Within r2SCAN+U, triclinic Ba3ZnV4(PO4)8 (space group P1, #1) is found to have a formation energy of -2.68 eV per atom.